Simulation summary

LAK on r2SCAN geometries predicts that an In atom (bonded to 5 O; to 6 O without the defect; 2.77 Å from the defect) at an O vacancy holding one H (charge +1; as H on metal; the missing O was bonded to 3 In and 1 Ga; nearest metals Ga at 1.8 Å, In at 2.2 Å, In at 2.3 Å, In at 2.8 Å and Ga at 3.4 Å) in amorphous indium-gallium oxide (3:1 In:Ga) (remark: such values missed their lab check, which had only other elements; a learned potential made the glass) has a quadrupole coupling C_Q of ¹¹⁵In of -189 MHz.